First-principles data

Rb2YbNb2O7 (I4/mmm) / r²SCAN / 5d-projected local density of states at the Fermi level per eV per ytterbium atom: 0.009 / 4f-projected local density of states at the Fermi level per eV per ytterbium atom: 4.88 / 4d-projected local density of states at the Fermi level per eV per niobium atom: 0.26 / 2p-projected local density of states at the Fermi level per eV per oxygen atom: 0.016
AuBe12 (I4/mmm) / r²SCAN / 5d-projected local density of states at the Fermi level per eV per gold atom: 0.20
ScZr4Pd5 (P4/mmm) / r²SCAN / 3d-projected local density of states at the Fermi level per eV per scandium atom: 0.69 / 4d-projected local density of states at the Fermi level per eV per zirconium atom: 1.29 / 4d-projected local density of states at the Fermi level per eV per palladium atom: 0.29
Ag2Zn2Ga (P4/mbm) / r²SCAN / 4d-projected local density of states at the Fermi level per eV per silver atom: 0.033 / 3d-projected local density of states at the Fermi level per eV per zinc atom: 0.005 / 4s-projected local density of states at the Fermi level per eV per gallium atom: 0.080 / 4p-projected local density of states at the Fermi level per eV per gallium atom: 0.36
U2Rh2Sn (P4/mbm) / r²SCAN / 6d-projected local density of states at the Fermi level per eV per uranium atom: 0.53 / 5f-projected local density of states at the Fermi level per eV per uranium atom: 1.47 / 4d-projected local density of states at the Fermi level per eV per rhodium atom: 0.28 / 5s-projected local density of states at the Fermi level per eV per tin atom: 0.032 / 5p-projected local density of states at the Fermi level per eV per tin atom: 0.27
SrZn2AlGe (I4mm) / r²SCAN / 4d-projected local density of states at the Fermi level per eV per strontium atom: 0.29 / 3d-projected local density of states at the Fermi level per eV per zinc atom: 0.010 / 3p-projected local density of states at the Fermi level per eV per aluminum atom: 0.36 / 4s-projected local density of states at the Fermi level per eV per germanium atom: 0.017 / 4p-projected local density of states at the Fermi level per eV per germanium atom: 0.24
MnRu4Ga3 (I4/mmm) / r²SCAN / 3d-projected local density of states at the Fermi level per eV per manganese atom: 0.31 / 4d-projected local density of states at the Fermi level per eV per ruthenium atom: 1.17 / 4s-projected local density of states at the Fermi level per eV per gallium atom: 0.016 / 4p-projected local density of states at the Fermi level per eV per gallium atom: 0.11
Pd4Ag2Au3 (C2/m) / r²SCAN / 4d-projected local density of states at the Fermi level per eV per palladium atom: 0.54 / 4d-projected local density of states at the Fermi level per eV per silver atom: 0.047 / 5d-projected local density of states at the Fermi level per eV per gold atom: 0.13
BaSc4O6 (Cmcm) / r²SCAN / 5d-projected local density of states at the Fermi level per eV per barium atom: 0.22 / 3d-projected local density of states at the Fermi level per eV per scandium atom: 0.92 / 2p-projected local density of states at the Fermi level per eV per oxygen atom: 0.070
MgIrAl5 (P4/mmm) / r²SCAN / 5d-projected local density of states at the Fermi level per eV per iridium atom: 0.32 / 3p-projected local density of states at the Fermi level per eV per aluminum atom: 0.20
Ca2Au8Zn3Ga (C222) / r²SCAN / 3d-projected local density of states at the Fermi level per eV per calcium atom: 0.37 / 5d-projected local density of states at the Fermi level per eV per gold atom: 0.067 / 3d-projected local density of states at the Fermi level per eV per zinc atom: 0.007 / 4s-projected local density of states at the Fermi level per eV per gallium atom: 0.12 / 4p-projected local density of states at the Fermi level per eV per gallium atom: 0.47
U2Co3BeSi4 (P-4m2) / r²SCAN / 6d-projected local density of states at the Fermi level per eV per uranium atom: 0.32 / 5f-projected local density of states at the Fermi level per eV per uranium atom: 1.44 / 3d-projected local density of states at the Fermi level per eV per cobalt atom: 0.48 / 3p-projected local density of states at the Fermi level per eV per silicon atom: 0.14
YNi4B (P6/mmm) / r²SCAN / 4d-projected local density of states at the Fermi level per eV per yttrium atom: 0.28 / 3d-projected local density of states at the Fermi level per eV per nickel atom: 0.35 / 2p-projected local density of states at the Fermi level per eV per boron atom: 0.22
Nb6AlSn (Amm2) / r²SCAN / 4d-projected local density of states at the Fermi level per eV per niobium atom: 0.57 / 3p-projected local density of states at the Fermi level per eV per aluminum atom: 0.26 / 5s-projected local density of states at the Fermi level per eV per tin atom: 0.015 / 5p-projected local density of states at the Fermi level per eV per tin atom: 0.17
SrCu3Rh4O12 (Im-3) / r2SCAN+U / 4d-projected local density of states at the Fermi level per eV per strontium atom: 0.054 / 3d-projected local density of states at the Fermi level per eV per copper atom: 0.072 / 4d-projected local density of states at the Fermi level per eV per rhodium atom: 0.79 / 2p-projected local density of states at the Fermi level per eV per oxygen atom: 0.29
Mg2Pd8Te (Immm) / r²SCAN / 4d-projected local density of states at the Fermi level per eV per palladium atom: 0.25 / 5s-projected local density of states at the Fermi level per eV per tellurium atom: 0.039 / 5p-projected local density of states at the Fermi level per eV per tellurium atom: 0.51
CaPd6Bi4 (P-6m2) / r²SCAN / 3d-projected local density of states at the Fermi level per eV per calcium atom: 0.32 / 4d-projected local density of states at the Fermi level per eV per palladium atom: 0.28 / 6s-projected local density of states at the Fermi level per eV per bismuth atom: 0.062 / 6p-projected local density of states at the Fermi level per eV per bismuth atom: 0.50
CrRh2Pt (I-4m2) / r²SCAN / 3d-projected local density of states at the Fermi level per eV per chromium atom: 1.06 / 4d-projected local density of states at the Fermi level per eV per rhodium atom: 1.45 / 5d-projected local density of states at the Fermi level per eV per platinum atom: 0.75
CaPdAl9 (P63/mmc) / r²SCAN / 3d-projected local density of states at the Fermi level per eV per calcium atom: 0.26 / 4d-projected local density of states at the Fermi level per eV per palladium atom: 0.13 / 3p-projected local density of states at the Fermi level per eV per aluminum atom: 0.22
TiIrGe (Pnma) / r²SCAN / 3d-projected local density of states at the Fermi level per eV per titanium atom: 1.40 / 5d-projected local density of states at the Fermi level per eV per iridium atom: 0.61 / 4s-projected local density of states at the Fermi level per eV per germanium atom: 0.013 / 4p-projected local density of states at the Fermi level per eV per germanium atom: 0.19
Rb8Au5Br (I-4) / r²SCAN / 5d-projected local density of states at the Fermi level per eV per gold atom: 0.010 / 4p-projected local density of states at the Fermi level per eV per bromine atom: 0.093
Y2CoZn2 (C2/m) / r²SCAN / 4d-projected local density of states at the Fermi level per eV per yttrium atom: 0.82 / 3d-projected local density of states at the Fermi level per eV per cobalt atom: 0.51 / 3d-projected local density of states at the Fermi level per eV per zinc atom: 0.010
Ni2Zn13 (P-1) / r²SCAN / 3d-projected local density of states at the Fermi level per eV per nickel atom: 0.40 / 3d-projected local density of states at the Fermi level per eV per zinc atom: 0.006
TaCoGa (P-6m2) / r²SCAN / 5d-projected local density of states at the Fermi level per eV per tantalum atom: 0.69 / 3d-projected local density of states at the Fermi level per eV per cobalt atom: 0.66 / 4s-projected local density of states at the Fermi level per eV per gallium atom: 0.017 / 4p-projected local density of states at the Fermi level per eV per gallium atom: 0.19